## 6H-ZnS (space group P63mc), Ni substituting for Zn (site 2 of 3), 1 in 18
PBE0 results
net spin moment of the cell: 2 μB
largest spin moment on one atom: 1.461 μB

## TiMnO4 (space group Cccm), neutral Mn vacancy (VMn), 36-atom cell
DFT (PBEsol) results
net spin moment of the cell: 11 μB
largest spin moment on one atom: 2.362 μB

## 1T-titanium(IV) selenide (space group P-3m1), Re dopant on a Ti site (ReTi), 11.1% Re
r²SCAN+rVV10 results
remark: doubtful
net spin moment of the cell: 2.527 μB
largest spin moment on one atom: 1.837 μB

## ordered Sc0.2In0.8N (space group Cm), neutral N self-interstitial (N_i), 30-atom cell
DFT (PBEsol) results
net spin moment of the cell: 1.072 μB
largest spin moment on one atom: 0.273 μB

## LiO2 (space group P21/c), neutral O vacancy (4-fold site), 24-atom cell
hybrid DFT (HSE06) results
net spin moment of the cell: 2 μB
largest spin moment on one atom: 0.533 μB

## Rb3LaCl6 (space group R-3), neutral Rb vacancy (VRb) (site 2 of 2), 30-atom cell
DFT (PBEsol) results
remark: doubtful
net spin moment of the cell: 1 μB

## Cs2AgCuBr6 (space group I4/mmm), Ba dopant on a Cs site (BaCs), 25% Ba
DFT (PBEsol) results
remark: doubtful: the moment doesn't fit the electron count, so bands are partly filled on this k-mesh
net spin moment of the cell: 1.11 μB
largest spin moment on one atom: 0.178 μB

## α-tellurium(IV) oxide, Ag dopant on a Te site (AgTe), 1 in 16
DFT (r2SCAN) results
net spin moment of the cell: 1 μB
largest spin moment on one atom: 0.107 μB

## cubic BZO, H dopant on an O site (HO), 1 in 24
DFT (r2SCAN) results
remark: doubtful
net spin moment of the cell: 0.247 μB
largest spin moment on one atom: 0.029 μB

## wurtzite cadmium(II) selenide (space group P6_3mc), Cr dopant on a Cd site (CrCd), 1 in 18
hybrid DFT (HSE06) results
net spin moment of the cell: 4 μB
largest spin moment on one atom: 3.657 μB

## scheelite hafnium germanate, H dopant on an O site (HO), 1 in 16
r²SCAN+D3(BJ)-ATM results
net spin moment of the cell: 1 μB
largest spin moment on one atom: 0.174 μB

## Cu2CdGeTe4 (space group I-42m), Ti dopant on a Cd site (TiCd), 1 in 5
r²SCAN+rVV10 results
remark: doubtful: the moment doesn't fit the electron count, so bands are partly filled on this k-mesh
net spin moment of the cell: 1.25 μB
largest spin moment on one atom: 1.151 μB

## NiRe2O8 (nickel(II) perrhenate) (space group P-3m1), neutral O vacancy (VO) (1-fold site), 33-atom cell
rVV10 results
net spin moment of the cell: 6 μB
largest spin moment on one atom: 1.605 μB

## In3GaSe2S2 (space group P3m1), As dopant on a S site (AsS) (site 4 of 4), 1 in 12
DFT (LDA) results
remark: doubtful
net spin moment of the cell: 0.483 μB
largest spin moment on one atom: 0.122 μB

## GeSb2Te4 (GST-124) (space group R3m), Pt dopant on a Ge site (PtGe), 1 in 4
SOGGA results
remark: doubtful
net spin moment of the cell: 0.092 μB
largest spin moment on one atom: 0.016 μB

## LaScB2O6 (space group R-3), Hf dopant on a Sc site (HfSc), 1 in 4
revTPSS results
net spin moment of the cell: 1.001 μB
largest spin moment on one atom: 0.203 μB